First-principles data

Crystal; Space group; System; Theory; Calculated bandgap [eV]
RbAgTe; P-6m2, no. 187; -; DFT (r2SCAN); 0.75
LaTi2Ga2; I4/mmm, no. 139; constrained to the LaSc2Ga2 lattice; PBEsol+DMFT; 0.00